Computed values

PbO [F-43m, #216]
functional: ωB97X
remark: doubtful: it includes the strain energy of another functional's geometry
energy relative to the P4/nmm structure: 342.8 meV/atom